Computed values

When 3C-SiC (F-43m) with Pb on 3.12% of the C sites (1.5×10²¹ cm⁻³) (periodic array of neutral dopants, at the undoped r2SCAN lattice, no spin-orbit coupling) is calculated with TASK on r²SCAN geometries (remark: not checked against measurements; the valence band edge is ill-defined), the shift caused by doping in the lowest of the levels split from the top of the valence band is -0.326 eV, the Bloch spectral weight of the lowest level of the split VBM is 74 %, the dopant-induced energy shift of the second-lowest-lying state split from the valence-band edge is 1.296 eV and the Bloch spectral weight of the second level of the split VBM in order of increasing energy is 21 %.
We ran r²SCAN+rVV10 on the reaction GeCl4(g) → GeCl3* + Cl* (dissociative adsorption; GeCl3 goes to the Ge rest atom and Cl to the Ge adatom) at an adatom and the nearest rest atom (bare Ge and bare Ge) on clean Ge(111)-(2×2) with adatoms (1.66 nm² surface cell) and found that its zero-point vibrational energy (ZPVE) correction to the adsorption energy of the reactant before it reacts is 0.00 eV and its zero-point correction to ΔE_rxn, from the separated reactants to the product is 0.02 eV.
We ran r²SCAN+rVV10 on layered hexagonal Al₀.₆₇Sc₀.₃₃N doped with 16.7 cat% Y, held flat (in-plane cell vectors of the wurtzite phase's (0001) plane scaled by -2% biaxial strain, one special quasi-random Al₂₄Sc₁₆Y₈N₄₈ cell) and found that its mean qB(Al) is 2.50 e, its mean qB(Sc) is 1.85 e, its mean qB(Y) is 1.93 e and its mean qB(N) is -2.19 e.
When a C atom (in C5H7O2; bonded to O and 2 C; one of 2 alike) of reacted acetylacetone (enol) (split into C5H7O2 (on Y) and H (on O)) on fluorinated bixbyite Y2O3(111), with 3.1 bridging F per nm² (coverage 0.52 per nm²) is calculated with PBEsol ΔSCF on r²SCAN+rVV10 geometries (remark: its lab check passed, but had no case like this; other products may be lower; less sure, as electrons probably drifted into a level that the hole pulls down), the EB(C 1s) (adsorbate-free surface E_vac = 0, calibrated to one experimental line) is 291.77 eV.
We ran r²SCAN+rVV10 on the reaction Ge-Se + H2 → Ge-H + H-Se of one molecule with one Ge-Se bond in amorphous GeSe2 (at one 2.37 Å bond picked as typical, with the attacked Ge bonded to 4 Se, and the leaving Se to 2 Ge at an angle of 98° to the bond, in the product) (remark: a learned potential made the glass) and found that its atoms-in-molecules (AIM) charge on the Ge undergoing attack is 1.06 e, its net Bader charge on the departing Se is -0.14 e, its QTAIM charge of the molecule's attacking H atom is -0.26 e and its net Bader charge on the transferring H is -0.06 e.
When gaseous AlH2(NHMe) (name: dihydrido(methylamido)aluminium) is calculated with G0W0@ωB97X-D3(BJ)//ωB97X-D3(BJ) (remark: not checked against measurements), the binding energy of the occupied level numbered 8 from the HOMO, degenerate sets counted once is 21.7 eV and the binding energy of the occupied level numbered 9 from the HOMO, degenerate sets counted once is 27.0 eV.
We ran r2SCAN on an O atom (bonded to 3 Ga; 2.43 Å from the defect) at an O vacancy with one H 2.6 Å away (charge -1; as H on metal; the missing O was bonded to 4 Ga; the metals nearest to the vacant site are Ga at 1.5 Å, Ga at 1.8 Å, Ga at 2.3 Å, Ga at 2.3 Å and Ga at 3.3 Å) in non-crystalline Ga₂O₃ (remark: such values missed their lab check; a learned potential made the glass; metals trap two of the electrons) and found that its ¹⁷O quadrupolar coupling constant C_Q is 4.41 MHz and its ηQ is 0.60.
We ran r²SCAN on r²SCAN+rVV10 geometries on the reaction Ca-O + H2 → Ca-H + H-O of one molecule with one Ca-O bond in glassy CaMgSi₂O₆ (at one 2.24 Å bond picked for a low transition state, with the attacked Ca bonded to 5 O, and the leaving O to 1 Si, 1 Mg and 1 Ca at angles of 99° and 107° to the bond) (remark: barely checked against measurements; a learned potential made the glass; other bonds change too; probably about 0.2 eV too low, to judge by coupled cluster on molecules; the search is unsure in glasses with a metal; the attacked bond doesn't fully break) and found that its energy of the activated complex relative to the free gas and the bare glass is 1.26 eV and its activation barrier ΔE‡ referenced to the molecule's most stable precursor state at the bond is 1.13 eV.
When an ordered monolayer of the aminosilane C14H16F17NSi (O-H* + R-SiMe2(NMe2) → O-SiMe2R* + HNMe2, R = 1H,1H,2H,2H-perfluorodecyl) on α-quartz SiO2(10-10) with 7.6 vicinal silanols per nm² (surface density 2.55 molecules per nm², 2 in each cell) is calculated with r²SCAN+rVV10 on rev-vdW-DF2 geometries (remark: this kind of calculation missed its lab check; such changes were mostly too negative), the work function shift ΔΦ on coating (vacuum-level step, excluding band bending) is 0.17 eV.
When brittle cleavage parallel to the (110) crystallographic plane of cadmium selenide (CdSe) (F4̄3m) (interlayer spacing 2.17 Å at the cut, mixed Cd/Se termination on both faces) is calculated with r2SCAN, the rigid-body separation energy E_sep at a crack opening of 0.15 Å is 0.037 J/m², the rigid-body separation energy E_sep at a crack opening of 0.3 Å is 0.126 J/m², the rigid-body separation energy E_sep at a crack opening of 0.45 Å is 0.241 J/m², the rigid-body separation energy E_sep at a crack opening of 0.6 Å is 0.366 J/m², the rigid-body separation energy E_sep at a crack opening of 0.8 Å is 0.530 J/m² and the rigid-body separation energy E_sep at a crack opening of 1.05 Å is 0.710 J/m².
When GaN:Ca,Hf (16.7 and 16.7 cat%, respectively), layered hexagonal structure with the layers fixed flat (in-plane cell vectors of the wurtzite phase's (0001) plane scaled by 0% biaxial strain, one special quasi-random Ga₃₂Ca₈Hf₈N₄₈ cell) is calculated with r²SCAN+rVV10, the average volume per cation is 24.30 Å3, the c/a ratio is 1.496 and the half the trace of the in-plane stress tensor (tensile positive) is -13.8 GPa.
We ran r2SCAN on the (2 1 1) facet of cobalt aluminide (CoAl) (Pm3̄m) (optimized 1×1 slab, 16.1 Å thick, cut between layers with spacing d = 1.15 Å, Co + Al termination at both top and bottom) and found that its vacuum work function is 4.45 eV.